DFT results

Calculations on K2TlInSb2 (Cm) with PET-MAD-S 1.6 (machine-learned potential) yield a frequency of the lowest Γ-point optical mode (negative values denote imaginary frequencies) of 50.63 cm-1.
Calculations on BaHgZn2 (R3m) with PBEsol yield a frequency of the lowest Γ-point optical mode (negative values denote imaginary frequencies) of 60.75 cm-1.
Calculations on BaNiIrSi2 (I-4m2) with PET-OMat-S (machine-learned potential) yield a frequency of the lowest Γ-point optical mode (negative values denote imaginary frequencies) of 93.17 cm-1.
With SevenNet-l3i5+D3(BJ) (machine-learned potential), we obtain for Ca6SO2F6 (P-31m) a frequency of the lowest Γ-point optical mode (negative values denote imaginary frequencies) of 98.82 cm-1.
Calculations on AgAlSnTe4 (I-4) with MACE-MPA-0 (machine-learned potential) yield a frequency of the lowest Γ-point optical mode (negative values denote imaginary frequencies) of 39.65 cm-1.
Calculations on La2FeIr4Ga3 (P-4m2) with PBEsol (remark: not the ground state) yield a frequency of the lowest Γ-point optical mode (negative values denote imaginary frequencies) of 46.90 cm-1.
With EAM (force field), we obtain for PtCo2PdNi4 (P-4m2) a frequency of the lowest Γ-point optical mode (negative values denote imaginary frequencies) of 101.5 cm-1.
With PET-OMat-S (machine-learned potential), we obtain for MgPt5Sn (P4/mmm) a frequency of the lowest Γ-point optical mode (negative values denote imaginary frequencies) of 62.35 cm-1.